First-principles data

TaS2, sheet, two layers, parallel, S over S
functional: LDA
WF: 5.15 eV